Simulation summary

Formula & System & Method & Remark & Initial-state oxygen 1s core-electron binding energy minus its mean value in the film without defects [eV] & Initial-state O 1s core-level binding energy shift relative to the same atom in the defect-free structure [eV] \\
\hline
amorphous In-Zn-O with In:Zn = 1:5 & O atom (bonded to 1 In and 3 Zn; 1.83 Å from the defect) at interstitial H (charge -1; as a hydroxyl; nearest metals Zn at 2.3 Å, Zn at 2.4 Å, Zn at 2.4 Å, Zn at 2.5 Å and In at 2.8 Å) & DFT (r2SCAN) & not checked against measurements; a learned potential made the glass; it may ionize in a larger cell; metals trap two of the electrons, and in HSE06 such forms are almost never as stable as charge +1; without the cell's charged background, about 0.2 eV higher per unit of positive charge; with the core hole its sign may differ & 0.79 & 0.01 \\
a-InGaZnO$_{4}$ obtained at a quenching rate of 3 K ps⁻¹ & O atom (bonded to 2 In, 1 Ga and 1 Zn; 2.95 Å from the defect) at an O vacancy holding one H (charge -1; as H on metal; the missing O was bonded to 3 In; nearest metals In at 1.6 Å, In at 2.1 Å, In at 2.2 Å, Ga at 2.9 Å and Ga at 3.5 Å) & DFT (r2SCAN) & not checked against measurements; a learned potential made the glass; metals trap two of the electrons, and in HSE06 such forms are almost never as stable as charge +1; without the cell's charged background, about 0.2 eV higher per unit of positive charge; with the core hole its sign may differ & 0.41 & 0.23 \\